DFT results

Experimentally, Y2O3 (Ia-3) has a density of 5.03 g/cm³ (cubic, X-ray density) and a cohesive energy of 7.2726 eV per atom (cubic, 0 K). When cubic Y₂O₃ is calculated with r2SCAN, the ρ_calc is 5.02 g cm⁻³ and the atomisation energy per atom is 7.22 eV per atom.